A (001)-oriented film of Ti$_{2}$Rh$_{3}$ (t ≈ 8 Å, outermost Rh atoms replaced with Co) was studied in DFT (PBEsol), where its magnetic moment equals 0.17 μB per atom. Within hybrid DFT (HSE06), orthorhombic Fe$_{5}$Ni$_{7}$ in Cmmm is found to have a magnetic moment of 1.74 μB per atom. Within hybrid DFT (HSE06), the (100) surface of tetragonal Rh$_{4}$Ni$_{5}$ in I4/mmm (thickness t = 7.7 Å) is found to have a magnetic moment of 1.11 μB per atom. Within DFT (r2SCAN), the (11-20) surface of SrRuOsO6 in P312 (10.5 Å film) is found to have a magnetic moment of 0.17 μB per atom. Within optB88-vdW, the (100) surface of orthorhombic VNbO$_{4}$ in Cmm2 (thickness t = 9.9 Å) is found to have a magnetic moment of 0.22 μB per atom. tetragonal Mg$_{2}$TiAu$_{3}$ in P4/mmm was studied in r²SCAN+D3(BJ)-ATM, where its magnetic moment equals 0.19 μB per atom. NdRhSi3 in I4mm was studied in hybrid DFT (HSE06), where its magnetic moment equals 0.61 μB per atom. The (110) surface of tetragonal Sc$_{3}$CoIn$_{2}$ in P4/mmm (thickness t = 4.5 Å) was studied in LDA+SOC, where its magnetic moment equals 0.00 μB per atom. Within optPBE-vdW, a (10-11) film of BaFe2H6 (about 9 Å thick (on the ordered crystal's own axes), with Cl for the outermost H) (remark: doubtful: the cells may differ in a second way, such as a distortion that only some of them made, so their differences needn't come from the stated change) is found to have a magnetic moment of 0.54 μB per atom. tetragonal V$_{5}$RuFe$_{4}$ in P4/mmm was studied in DFT (r2SCAN) (remark: doubtful), where its magnetic moment equals 0.30 μB per atom. Within DFT (r2SCAN), a (101)-oriented film of FePt$_{4}$Pd (t ≈ 11 Å, outermost Pt atoms replaced with Ni) is found to have a magnetic moment of 0.94 μB per atom. Within hybrid DFT (HSE06), the (110) surface of MnGaB in Cmmm (8.3 Å film) is found to have a magnetic moment of 0.88 μB per atom. Within MVS, the (110) surface of cubic ordered CoGa$_{0.5}$Al$_{0.5}$ in Fm$\bar{3}$m (thickness t = 4.0 Å) is found to have a magnetic moment of 0.68 μB per atom. The (001) surface of FeGeO3 clinopyroxene in C2/c (10.0 Å film) was studied in DFT (PBEsol), where its magnetic moment equals 0.80 μB per atom. monoclinic CoNiCu$_{5}$ in C2/c was studied in HISS, where its magnetic moment equals 0.41 μB per atom. Within DFT (PBEsol), the (11$\bar{2}$0) surface of rhombohedral Fe$_{3}$CoNi in R3m (thickness t = 7.4 Å) (remark: not the ground state) is found to have a magnetic moment of 2.04 μB per atom. Within DFT (PBEsol), the (010) surface of FeGeOS in P212121 (7.2 Å film) is found to have a magnetic moment of 0.48 μB per atom. Within hybrid DFT (HSE06), an ultrathin sheet of TiCrCl$_{6}$ is found to have a magnetic moment of 0.50 μB per atom. Within DFT (PBEsol), the (110) surface of zircon-type holmium(III) arsenate (thickness t = 7.5 Å) is found to have a magnetic moment of 0.67 μB per atom. Ta3FeCo7Sn in R3m was studied in DFT (r2SCAN), where its magnetic moment equals 0.90 μB per atom. The (001) surface of Cr2ZrS4 in C2/m (16.2 Å film) was studied in DFT (r2SCAN), where its magnetic moment equals 0.92 μB per atom. Within DFT (PBEsol), the (10$\bar{1}$0) surface of trigonal PdFeTe$_{2}$ in P$\bar{3}$m1 (thickness t = 10.3 Å) is found to have a magnetic moment of 0.40 μB per atom. Within DFT (PBEsol), the (001) surface of MnCo8 in I4/mmm (3.5 Å film) is found to have a magnetic moment of 2.01 μB per atom. A (110)-oriented film of VFeGa (t ≈ 10 Å, outermost Ga atoms replaced with Zn) was studied in DFT (r2SCAN) (remark: doubtful), where its magnetic moment equals 0.06 μB per atom.